With r2SCAN, we obtain for Ca4PdAu in C2/c a volume of 29 Å³/atom.
Calculations on F6MnSnTl2 in R-3 with r2SCAN+U yield a field gradient Vzz (Sn) of 3.15 ×10²¹ V/m², a field gradient's asymmetry (Sn) of 0.02, a field gradient Vzz (F) of 4.65 ×10²¹ V/m² and a field gradient's asymmetry (F) of 0.07.
Calculations on K2MgZrMo4O16 in C2/m with r2SCAN yield a nearest neighbours (Mo–O) of 1.71 Å, a nearest neighbours (Mg–O) of 2.06 Å, a nearest neighbours (Zr–O) of 2.06 Å and a nearest neighbours (K–O) of 2.77 Å.
Calculations on CTa2Te2 in R-3m with r2SCAN+rVV10 yield a mean Bader basin volume (Ta) of 12.9 Å³, a mean Bader basin volume (C) of 12.5 Å³ and a mean Bader basin volume (Te) of 31.2 Å³.
With r2SCAN, we obtain for CuNi6Zn2 in C2/m a resistivity times mean free path along worst axis of 12.7 ×10⁻¹⁶ Ω m² and a spin polarisation of current of 60 %.
With r2SCAN, we obtain for PdPtScY in F-43m an interband ε2 (3 eV) of 3.9 and an interband ε2 (5 eV) of 12.
Calculations on C4H20I8N2O4Sb2 in P21/c with r2SCAN+rVV10 yield a calculated least direct gap with spin-orbit coupling of 1.92 eV.
Calculations on AgMgPt2 in P4/mmm with r2SCAN yield a mean Bader basin volume (Mg) of 5.2 Å³, a mean Bader basin volume (Pt) of 20.8 Å³ and a mean Bader basin volume (Ag) of 16.2 Å³.
With r2SCAN, we obtain for Cu7Pt3 in C2/m an elastic constant (C44) of 93.1 GPa, an elastic constant (C55) of 41.2 GPa, an elastic constant (C66) of 88.3 GPa, an elastic constant (C15) of 18.8 GPa, an elastic constant (C25) of 10.3 GPa and an elastic constant (C35) of -30.0 GPa.
With r2SCAN, we obtain for Ba7GeN6 in Pbcn a volume of 22 Å³/atom.
With r2SCAN+rVV10, we obtain for cesium copper trichloride in C2/m a nearest neighbours (Cu–Cl) of 2.28 Å and a nearest neighbours (Cs–Cl) of 3.54 Å.
Calculations on InScZr2 in P4/mmm with r2SCAN yield an interband ε2 (0.5 eV) of 65, an interband ε2 (0.75 eV) of 59, an interband ε2 (1 eV) of 42, an interband ε2 (1.25 eV) of 31, an interband ε2 (1.5 eV) of 34 and an interband ε2 (2 eV) of 19.
Calculations on BFe2Ga2Y in P4/mmm with r2SCAN yield a magnetic moment of 0.0 μB/atom.
With r2SCAN+rVV10, we obtain for meridianiite-type MgCrO4·11H2O an electrons per atom (filled shells, Cr 3d) of 3.9, a band centre from the valence band top (filled shells, Cr 3d) of -3.13 eV, an electrons per atom (filled shells, O 2p) of 5.0, a band centre from the valence band top (filled shells, O 2p) of -2.64 eV, an electrons per atom (filled shells, H 1s) of 0.4 and a band centre from the valence band top (filled shells, H 1s) of -6.13 eV.
With r2SCAN+rVV10, we obtain for As2BaNa in Pnma a wavelength (dip in reflectance) of 620 nm and a reflectance (dip in reflectance) of 24 %.
Calculations on As2Cu2KY in P-3m1 with r2SCAN yield a formation energy of -0.8 eV/atom.
Calculations on Ca2CdCl9Cs3 in P-3m1 with r2SCAN+rVV10 yield a nearest neighbours (Cd–Cl) of 2.61 Å, a nearest neighbours (Ca–Cl) of 2.68 Å and a nearest neighbours (Cs–Cl) of 3.74 Å.
Calculations on Ca2CuGe3Ir4 in P-4m2 with r2SCAN yield a shear modulus of 49.8 GPa, a Young's modulus of 135 GPa, a Poisson ratio of 0.35, a density of 10.7 g/cm³, a hydrostatic bulk modulus of 151 GPa and a universal anisotropy index of 0.17.
Calculations on Co3MgTi2 in P4/mmm with r2SCAN yield an interband ε2 (3 eV) of 23 and an interband ε2 (5 eV) of 9.5.
Calculations on Mo2O12P3 in P1 with r2SCAN+U yield a Curie temperature of 55 K, a mean field temperature of 74 K, a Curie Weiss temperature of 62 K, a magnon bandwidth of 52 meV, a spin wave stiffness of 115 meV Å² and an exchange stiffness of 0.58 pJ/m.
Calculations on Ge3Ni2Y3 in Cmcm with r2SCAN yield a states at the Fermi level of 0.30 per eV per atom.
Calculations on Cl4HRbTl2 in Fmm2 with r2SCAN+rVV10 yield a nearest neighbours (H–Cl) of 1.56 Å, a nearest neighbours (Tl–Cl) of 3.13 Å and a nearest neighbours (Rb–Cl) of 3.17 Å.
Calculations on AmBaKO4 in I4mm with r2SCAN yield a mean Bader charge (K) of 0.84 e, a mean Bader charge (Ba) of 1.58 e, a mean Bader charge (Am) of 2.39 e and a mean Bader charge (O) of -1.20 e.
Calculations on Ga4Zr3 in Cmcm with r2SCAN yield a mean Bader charge (Zr) of 1.32 e and a mean Bader charge (Ga) of -0.99 e.